| Formula | Method | Remark | Result |
|---|---|---|---|
| the gas-phase reaction Si(CH2Ph)Cl3 → SiCl3 + CH2Ph | ωB97M-V//PBE0-D3(BJ) | - | reaction enthalpy for bond cleavage at 298 K 344.4 kJ mol⁻¹; reaction Gibbs free energy at 298 K and 1 bar 289 kJ mol⁻¹; reaction Gibbs free energy at 500 K and 1 bar 248 kJ mol⁻¹; reaction Gibbs free energy at 700 K and 1 bar 207 kJ mol⁻¹ |
| gas-phase reaction MnCp(CO)2(OH2) → MnCp(CO)2 + H2O | ωB97M(2)//PBE0-D3(BJ) | this method missed its lab check; far from the other functionals; a ground state's spin is unsure | reaction enthalpy for bond cleavage at 298 K 134.8 kJ mol⁻¹ |